According to r²SCAN molecular dynamics, one impact of a neutral 50 eV Ar atom on clean Mo(110) surface (incident axis tilted 75° from the surface normal, two top-layer Mo atoms 1.79 and 1.24 Å off axis, slab T = 0 K) (remark: the error in the total energy is over a tenth of the energy lost; one trajectory, not a mean) has a kinetic energy of the scattered Ar of 48.77 eV and a ratio of outgoing to incoming kinetic energy for scattered argon of 97.5 %.